{"formula": "Mo5AlGe2", "sg": "I4/mcm", "xc": "DFT-r2SCAN", "D_calc [g cm⁻³]": 8.99, "formation energy with respect to competing phases [meV atom⁻¹]": 65, "atomisation energy per atom [eV per atom]": 5.08, "DOS at EF [per eV per atom]": 0.55}
{"formula": "monoclinic Al2GaSb3", "sg": "Cc, monoclinic", "xc": "r2SCAN+rVV10", "D_calc [g cm⁻³]": 4.68, "formation energy with respect to competing phases [meV atom⁻¹]": 3, "atomisation energy per atom [eV per atom]": 3.38}
{"formula": "tetragonal CdKP", "sg": "P4/nmm, tetragonal", "xc": "DFT-r2SCAN", "D_calc [g cm⁻³]": 3.92, "formation energy with respect to competing phases [meV atom⁻¹]": -91, "atomisation energy per atom [eV per atom]": 2.26}
{"formula": "Y4BSe3", "sg": "Cmmm", "xc": "DFT-r2SCAN", "D_calc [g cm⁻³]": 5.42, "formation energy with respect to competing phases [meV atom⁻¹]": 12, "atomisation energy per atom [eV per atom]": 5.49, "DOS at EF [per eV per atom]": 0.25}
{"formula": "tetragonal Ru3Ge", "sg": "P4/mmm, tetragonal", "xc": "DFT-r2SCAN", "D_calc [g cm⁻³]": 11.49, "formation energy with respect to competing phases [meV atom⁻¹]": 174, "atomisation energy per atom [eV per atom]": 5.64, "DOS at EF [per eV per atom]": 0.64}
{"formula": "orthorhombic Pr6SiP4", "sg": "Cmcm, orthorhombic", "xc": "r2SCAN+rVV10", "D_calc [g cm⁻³]": 5.44, "formation energy with respect to competing phases [meV atom⁻¹]": 4, "DOS at EF [per eV per atom]": 0.28}
{"formula": "orthorhombic BiSc4S2", "sg": "Cmcm, orthorhombic", "xc": "DFT-r2SCAN", "D_calc [g cm⁻³]": 5.15, "formation energy with respect to competing phases [meV atom⁻¹]": 9, "atomisation energy per atom [eV per atom]": 4.96, "DOS at EF [per eV per atom]": 0.38}
{"formula": "triclinic TbNaSi2O6", "sg": "P-1, triclinic", "xc": "DFT-HSE06", "D_calc [g cm⁻³]": 3.90, "formation energy with respect to competing phases [meV atom⁻¹]": -4}
{"formula": "PbZrF6", "sg": "Cmme", "xc": "DFT-r2SCAN", "D_calc [g cm⁻³]": 6.07, "formation energy with respect to competing phases [meV atom⁻¹]": -10, "atomisation energy per atom [eV per atom]": 5.25, "measured": "density = 5.9 g/cm³"}
{"formula": "Pb15Zr16WO48", "sg": "P1", "xc": "DFT-r2SCAN", "D_calc [g cm⁻³]": 7.95, "atomisation energy per atom [eV per atom]": 6.13}
{"formula": "tetragonal Ga2Sc4O", "sg": "I4/mmm, tetragonal", "xc": "DFT-r2SCAN", "D_calc [g cm⁻³]": 4.31, "formation energy with respect to competing phases [meV atom⁻¹]": 41, "atomisation energy per atom [eV per atom]": 4.86, "DOS at EF [per eV per atom]": 0.21}
{"formula": "monoclinic MoPb2O5", "sg": "C2/m, monoclinic", "xc": "r2SCAN+rVV10", "D_calc [g cm⁻³]": 7.25, "formation energy with respect to competing phases [meV atom⁻¹]": 5, "atomisation energy per atom [eV per atom]": 5.09, "measured": "density = 7.1 g/cm³ (single crystal)"}
{"formula": "TiW17Se36", "sg": "P-6m2", "xc": "r2SCAN+rVV10", "D_calc [g cm⁻³]": 8.95, "formation energy with respect to competing phases [meV atom⁻¹]": 21, "atomisation energy per atom [eV per atom]": 5.17, "DOS at EF [per eV per atom]": 0.15}
{"formula": "cubic Cu28TmLa3O48", "sg": "Fm-3, cubic", "xc": "r2SCAN+U", "D_calc [g cm⁻³]": 6.74, "formation energy with respect to competing phases [meV atom⁻¹]": 90}
{"formula": "Ca2Al2O5", "sg": "Ima2", "xc": "DFT-r2SCAN", "D_calc [g cm⁻³]": 3.50, "formation energy with respect to competing phases [meV atom⁻¹]": -1, "atomisation energy per atom [eV per atom]": 6.15, "measured": "density = 3.481 g/cm³ (X-ray density)"}
{"formula": "anti-ThCr2Si2-type BiLa2O2", "xc": "DFT-r2SCAN", "D_calc [g cm⁻³]": 7.28, "formation energy with respect to competing phases [meV atom⁻¹]": -101, "atomisation energy per atom [eV per atom]": 6.09, "DOS at EF [per eV per atom]": 0.15}